## Be-doped tetragonal (P42/nmc) HfO$_2$ with Be on 3.12% of cation sites and compensating vacancies on 1.56% of O sites, Hf$_{31}$BeO$_{63}$ SQS supercell, one configuration, matched to the polar phase's (001) plane at -2% biaxial strain, own lowest-energy orientation
DFT (LDA) results
remark: the same calculation in r2SCAN+rVV10 missed its lab check; the tetragonal cell is distorted, and is tetragonal only on average
mean strain-clamped static permittivity, electronic plus ionic: 31.5
static ε$_{zz}$ at fixed strain, z along the film normal and the fourfold axis normal to z: 38.3
lowest principal low-frequency permittivity at constant strain, electronic plus ionic: 19.1
intermediate principal static dielectric constant at constant strain: 33.9
largest principal static dielectric constant at fixed strain: 41.5

## O-deficient, Ca-doped monoclinic ZrO$_2$ (P21/c), 3.12% of cation sites holding Ca and 1.56% of O sites empty for charge neutrality, Zr$_{31}$CaO$_{63}$ SQS supercell, one configuration, matched to the polar phase's (111) plane at +1% biaxial strain, own lowest-energy orientation
DFT (LDA) results
remark: not checked against measurements
mean strain-clamped static permittivity, electronic plus ionic: 20.5
static ε$_{zz}$ at fixed strain, z along the film normal, the long axis at about 55° and the twofold axis at about 55° to z, and z within the obtuse angle: 21.7
mean optical dielectric constant: 5.41
lowest principal low-frequency permittivity at constant strain, electronic plus ionic: 18.5
intermediate principal static dielectric constant at constant strain: 20.8
largest principal static dielectric constant at fixed strain: 22.3

## perovskite cell of 4 SrTiO$_3$ units with 1 of its titanium atoms replaced by zirconium, (111) film at 0% biaxial strain, space group P1, pseudocubic axes a ≤ b ≤ c, single domain at 0 K and fixed strain
DFT-PBEsol results
remark: the same calculation in r2SCAN+rVV10 missed its lab check; for one orientation of the dopants; the cell is polar, so this may be a frozen ferroelectric's response; omits the quantum motion that keeps real SrTiO3 non-polar
isotropic average of the static dielectric tensor: 81.6
total (electronic + ionic) out-of-plane dielectric constant: 73.3
zero-frequency relative permittivity along a: 94.4
static ε$_r$ along b: 99.7
static ε$_r$ along c: 50.8

## P42/nmc-phase Hf$_{0.5}$Zr$_{0.5}$O$_2$ with 12.5% W cation substitution compensated by vacancies on 6.25% of the cation sites, cell and ions relaxed to zero stress, single Zr$_{14}$Hf$_{12}$W$_4$O$_{64}$ SQS cell
DFT-r2SCAN results
remark: the same calculation in r2SCAN+rVV10 missed its lab check; the tetragonal cell is distorted, and is tetragonal only on average
mean strain-clamped static permittivity, electronic plus ionic: 31.0
lowest principal low-frequency permittivity at constant strain, electronic plus ionic: 27.5
intermediate principal static dielectric constant at constant strain: 28.5
largest principal static dielectric constant at fixed strain: 36.9

## Y- and Mo-codoped o-ZrO$_2$ (Pca2₁), Y at 12.5% and Mo at 6.25% of the cation sublattice, cell and ions relaxed to zero stress, single Zr$_{26}$Y$_4$Mo$_2$O$_{64}$ SQS cell
r²SCAN+rVV10 results
mean strain-clamped static permittivity, electronic plus ionic: 26.6
static dielectric tensor component ε$_{11}$ at fixed strain, with 1 along the long axis a: 21.3
strain-clamped static dielectric constant ε$_{bb}$: 29.0
clamped static relative permittivity along the polar axis c: 29.7

## tetragonal (P42/nmc) Hf0.5Zr0.5O2 with Ti on 6.25% of the cation sites, clamped to the polar phase's (111) plane at +3% biaxial strain, in its own lowest orientation, one quasi-random Hf15Zr15Ti2O64 cell
DFT (LDA) results
remark: the same calculation in r2SCAN+rVV10 missed its lab check; the tetragonal cell is distorted, and is tetragonal only on average
mean strain-clamped static permittivity, electronic plus ionic: 44.8
out-of-plane static permittivity at fixed strain, fourfold axis about 55° from the film normal: 26.2
lowest principal low-frequency permittivity at constant strain, electronic plus ionic: 19.8
intermediate principal static dielectric constant at constant strain: 30.9
largest principal static dielectric constant at fixed strain: 83.7

## perovskite BaTiO3 with 3 Zr for Ti in 8 formula units, one quasi-random cell, stress-free, space group Cm, pseudocubic axes a ≤ b ≤ c, single domain at 0 K and fixed strain
DFT-PBEsol results
remark: the same calculation in r2SCAN+rVV10 missed its lab check; the cell is polar, so this may be a frozen ferroelectric's response
isotropic average of the static dielectric tensor: 54.3
zero-frequency relative permittivity along a: 60.1
static ε$_r$ along b: 51.4
static ε$_r$ along c: 51.4

## ZrO$_2$, tetragonal, S.G. P42/nmc, 6.25% of cation sites occupied by Si, cell and ions relaxed to zero stress, single Zr$_{30}$Si$_2$O$_{64}$ SQS cell
DFT (LDA) results
remark: the same calculation in r2SCAN+rVV10 missed its lab check
mean strain-clamped static permittivity, electronic plus ionic: 34.1
lowest principal low-frequency permittivity at constant strain, electronic plus ionic: 25.8
intermediate principal static dielectric constant at constant strain: 36.0
largest principal static dielectric constant at fixed strain: 40.6

## perovskite cell of 4 SrTiO$_3$ units with 1 of its titanium atoms replaced by hafnium, (110)-oriented film under +2% epitaxial strain, P1 symmetry, pseudocubic axes a ≤ b, monodomain at 0 K and fixed strain
r²SCAN+rVV10 with PBEsol's Born charges and ε∞ results
remark: this method missed its lab check; a very soft mode makes the permittivity uncertain normal to the film; for one orientation of the dopants; the cell is polar, so this may be a frozen ferroelectric's response; omits the quantum motion that keeps real SrTiO3 non-polar
isotropic average of the static dielectric tensor: 64.8
total (electronic + ionic) out-of-plane dielectric constant: 71.2
zero-frequency relative permittivity along a: 68.7
static ε$_r$ along b: 79.5
static ε$_r$ along c: 46.0

## (Al, F) co-doped rutile TiO$_2$ with 1 Al replacing Ti and 1 F replacing O in 8 formula units, (110) film, +2% biaxial misfit strain, most stable of the configurations tested, P1 phase, ideal rutile frame with a ≤ b, mechanically clamped single domain at 0 K
r²SCAN+rVV10 with PBEsol's Born charges and ε∞ results
remark: this method missed its lab check; the cell is polar, so this may be a frozen ferroelectric's response; undoped rutile TiO2 comes out much too soft
isotropic average of the static dielectric tensor: 137
total (electronic + ionic) out-of-plane dielectric constant: 72.6
zero-frequency relative permittivity along a: 131
static ε$_r$ along b: 131
static ε$_r$ along c: 148

## tetragonal Hf$_{0.5}$Zr$_{0.5}$O$_2$:Y,Nb (P42/nmc, 12.5% Y and 12.5% Nb relative to all cations), cell and ions relaxed to zero stress, single Hf$_{12}$Zr$_{12}$Y$_4$Nb$_4$O$_{64}$ SQS cell
DFT-r2SCAN results
remark: the same calculation in r2SCAN+rVV10 missed its lab check
mean strain-clamped static permittivity, electronic plus ionic: 38.9
lowest principal low-frequency permittivity at constant strain, electronic plus ionic: 21.8
intermediate principal static dielectric constant at constant strain: 45.0
largest principal static dielectric constant at fixed strain: 50.0

## Sr$_3$Ti$_2$O$_7$:Hf (Ruddlesden-Popper structure, 1 Hf in place of Ti per 2 f.u.), stress-free, space group C2, the ideal Ruddlesden-Popper cell's axes a ≤ b, single domain at 0 K and fixed strain
DFT-PBEsol results
remark: the same calculation in r2SCAN+rVV10 missed its lab check; a very soft mode makes the permittivity uncertain along one axis; the cell is polar, so this may be a frozen ferroelectric's response; its symmetry isn't settled
isotropic average of the static dielectric tensor: 229
zero-frequency relative permittivity along a: 317
static ε$_r$ along b: 341
static ε$_r$ along c: 27.7

## polar Pca2₁ ZrO$_2$ containing Cr on 6.25% of cation sites together with compensating O-site vacancies on 1.56% of O sites, cell and ions relaxed to zero stress, single Zr$_{30}$Cr$_2$O$_{63}$ SQS cell
DFT-HSE06 results
mean strain-clamped static permittivity, electronic plus ionic: 24.2
static dielectric tensor component ε$_{11}$ at fixed strain, with 1 along the long axis a: 20.3
strain-clamped static dielectric constant ε$_{bb}$: 25.5
clamped static relative permittivity along the polar axis c: 26.6

## ZrO$_2$ (polar orthorhombic, Pca2_1) co-doped with La on 6.25% and Ce on 3.12% of cation sites, with charge-compensating vacancies on 1.56% of the O sublattice, cell and ions relaxed to zero stress, single Zr$_{29}$La$_2$CeO$_{63}$ SQS cell
DFT (LDA) results
mean strain-clamped static permittivity, electronic plus ionic: 27.2
static dielectric tensor component ε$_{11}$ at fixed strain, with 1 along the long axis a: 22.6
strain-clamped static dielectric constant ε$_{bb}$: 28.1
clamped static relative permittivity along the polar axis c: 30.9

## monoclinic ZrO$_2$ (P21/c), pinned to the (011) surface mesh of the polar phase at +3% biaxial strain, own lowest-energy film orientation
DFT-PBEsol results
remark: not checked against measurements
mean strain-clamped static permittivity, electronic plus ionic: 23.0
static permittivity normal to the film (at fixed strain, with its long axis at about 45° to the film's normal, its twofold axis in the film's plane and the normal within its obtuse angle): 23.4
mean optical dielectric constant: 5.54
lowest principal low-frequency permittivity at constant strain, electronic plus ionic: 19.3
intermediate principal static dielectric constant at constant strain: 24.8
largest principal static dielectric constant at fixed strain: 25.0

## Al-doped tetragonal (P42/nmc) HfO$_2$ with Al on 6.25% of cation sites and compensating vacancies on 1.56% of O sites, Hf$_{30}$Al$_2$O$_{63}$ SQS supercell, one configuration, matched to the polar phase's (111) plane at -3% biaxial strain, own lowest-energy orientation
DFT (LDA) results
remark: the same calculation in r2SCAN+rVV10 missed its lab check; the tetragonal cell is distorted, and is tetragonal only on average
mean strain-clamped static permittivity, electronic plus ionic: 21.9
out-of-plane static permittivity at fixed strain, fourfold axis about 55° from the film normal: 22.3
lowest principal low-frequency permittivity at constant strain, electronic plus ionic: 17.1
intermediate principal static dielectric constant at constant strain: 22.4
largest principal static dielectric constant at fixed strain: 26.2